Simulation summary

The band of the bend of OH bonded to Si (3 modes per cell) at the reacting site before the step O-H* + SiMe3(NMe2) → O-SiMe3* + HNMe2 on α-quartz SiO2(0001) with 9.7 geminal silanols per nm² (1.4 nm² cell) was studied in PBEsol (remark: not checked against measurements), where its surface-normal component of the infrared intensity per cell equals 13 km/mol.